According to RPBE, a lone Ru ad-atom on Pt(111) (non-reacted adsorption configuration) (remark: the same calculation in r2SCAN+rVV10 missed its lab check) has an adatom binding energy Eb, free-atom reference (positive = bound) of 4.07 eV. According to hybrid DFT (HSE06), a Ta substitutional (TaSi) in diamond cubic silicon (charge 0, spin 1/2, about D2d symmetry, nucleus: Si with 4 Si at 2.35 to 2.36 Å, 3.88 Å from the atom with the most spin, mean of 4 alike) (remark: the isotropic part lacks core polarization) has an isotropic HFCC of ²⁹Si of -1.19 MHz and a ²⁹Si anisotropic hyperfine parameter b (with A∥ = a + 2b) of 0.11 MHz. At the DFT (r2SCAN) level, Cu solute in Nb₂N (diniobium nitride) (space group P-31m) (chemical potentials bounded by the elemental phases or spontaneous vacancy formation, competing compounds not considered) (remark: this method missed its lab check) shows an equilibrium activation energy Q for diffusion via Nb vacancies in the Nb-rich limit, measured from its lowest-energy site of 5.59 eV and an activation energy for Nb-vacancy-mediated diffusion at equilibrium under N-rich conditions, referenced to the most stable site of 4.01 eV. According to r2SCAN-D4//PBE0-D3(BJ), the gas-phase reaction Sn(OH)2 → Sn(OH) + OH (remark: not checked against measurements) has a bond dissociation enthalpy at 298 K of 396.4 kJ/mol. According to optB88-vdW//rev-vdW-DF2, the reaction CH3CH(C)NCHCNCCH* → CH3CH(C)NCHCNC* + CH* on Ni(111) (remark: the same calculation in rev-vdW-DF2 missed its lab check; the saddle has no imaginary mode on a rigid slab; the surface itself rearranges) has an activation energy (Ea) relative to the adsorbed reactant state of 0.87 eV. According to HSE06 + Boltzmann transport with a constant mean free path, LaNiZn (space group P-62m) (relaxed using the r2SCAN functional) (remark: the same calculation in r2SCAN missed its lab check) has a normal Hall coefficient at 295 K (low field along a, negative for n-type conduction) of -0.961 ×10⁻¹⁰ m³/C, a 295 K low-field ordinary Hall coefficient (B along c, electrons negative, holes positive) of 0.295 ×10⁻¹⁰ m³/C and an ordinary Hall effect (OHE) coefficient averaged over orientations at 295 K (weak field, negative for electrons) of -0.542 ×10⁻¹⁰ m³/C. According to r2SCAN-D4//ωB97X-D3(BJ), the gas-phase ion-pair formation e⁻ + TaO(OH) → Ta(OH)⁺ + O⁻ + e⁻ (remark: not checked against measurements; a ground state's spin is unsure) has an Eth (thermochemical, 0 K) of 13.59 eV. At the DD-PBE0 level, O_i in a-In-Ga-O (In:Ga = 2:1) (at a site where it rests at charge 0 as a peroxide ion, with O bonded to Ga at 1.98 Å, In at 2.30 Å, In at 2.32 Å, and O bonded to Ga at 2.13 Å, In at 2.13 Å) (remark: a learned potential made the glass; not checked against measurements, and a related check on crystals missed; a single hole may be bound too weakly; one site in one model) shows a U_eff of -0.98 eV. According to DFT-PBEsol, a 5-atom Ag cluster on Ti(0001) (unreacted with the surface) (remark: the same calculation in r2SCAN+rVV10 missed its lab check; the program warned about an electronic state; the slab's magnetism may be an artefact) has an energy of the heaped or upright form less the flat-lying form of 1.17 eV. At the DFT (r2SCAN) level, Co at the Ru/TiN coincidence phase boundary, (0001) plane of Ru against the Ti-terminated (111) plane of TiN (substitutional at the Ru site under greatest compression, 1.01 nm² per solute, 16:13 supercell matching, rotation 13.9°, in-plane strain in TiN of 0.3% and 0.3%) (remark: not checked against measurements; an idealized interface, with no sites tried inside the TiN) shows a segregation energy ΔE_seg from a bulk Ru substitutional site (negative if bound) of -0.18 eV. According to detailed balance with unit sticking on r2SCAN+rVV10//rev-vdW-DF2, HF adsorbed on Si-terminated IrSi(011) (axes b < a < c) (remark: the same calculation in rev-vdW-DF2 missed its lab check on binding energies) has a log10 of the rate constant for desorption in s⁻¹ at 200 °C of 10.1, a log10 of the rate constant for desorption in s⁻¹ at 300 °C of 10.7 and a log10 of the rate constant for desorption in s⁻¹ at 400 °C of 11.1. According to DFT (r2SCAN), a Zn atom (neighbours O at 1.88, 1.95, 2.03 and 2.07 Å; H at 1.92 Å; nearest metal Zn at 2.81 Å; 1.92 Å from the defect) at interstitial H (charge 0; as H on metal; nearest metals Zn at 1.7 Å, Zn at 1.9 Å, Zn at 2.9 Å, Zn at 3.0 Å and Ga at 3.1 Å) in amorphous Ga-Zn oxide (Ga:Zn = 1:2) (remark: a learned potential made the glass; the isotropic part lacks core polarization; this form is never the stable one in HSE06) has a contact hyperfine coupling to the Zn-67 nucleus of -32.9 MHz, a ⁶⁷Zn HFC tensor principal value of least magnitude of -20.3 MHz, an intermediate-magnitude principal value of the ⁶⁷Zn hyperfine tensor of -34.6 MHz and a ⁶⁷Zn HFC tensor principal value of greatest magnitude of -43.7 MHz. According to ωB97M-V/C-PCM//B3LYP-D4, the reaction of the OH⁻ anion with SiF₃–OSi(OH)₃ (model compound for SiO₂) that cleaves the Si–O linkage in water (with 3 extra explicit water molecules and 1 M etchant, via an associative route) (remark: this method missed its lab check; the change with temperature is unreliable) has a decadic logarithm of the Eyring–Polanyi rate per bond in s⁻¹ at 80 °C with etchant at 1 mol dm⁻³ of 1.1. According to B2GP-PLYP-D3(BJ)//ωB97X-D3(BJ), the removal of one chlorine atom from an isolated TaCl₅(C₂H₄) molecule to leave TaCl₄(C₂H₄) (remark: not checked against measurements) has a bond dissociation energy at 0 K of 3.56 eV. At the hybrid DFT (HSE06) level, O vacancy with 2 added H atoms near the amorphous HfO₂/amorphous InGaZn₄O₇ interface (distance from interface 2 into the amorphous InGaZn₄O₇: 0.9 Å) (remark: one site in one model; not checked against measurements) shows a −ΔE for the capture of 2 free H atoms, with q = 0 before and after capture of 4.16 eV. According to ωB97M(2) with measured sublimation enthalpies and rev-vdW-DF2's formation energy of the solid, the reaction Ni(dmap)2(g) + Si2H6(g) → NiSi2(s) + CH3N(CH3)CH2C(CH3)O(g) + CH3CHCH2(g) + CH3NCH2(g) + 3 H2(g) + H2O(g) (dmap: 1-dimethylamino-2-propoxide) (remark: the same calculation in ωB97M-V missed its lab check) has a reaction enthalpy at 298 K of 0.49 eV.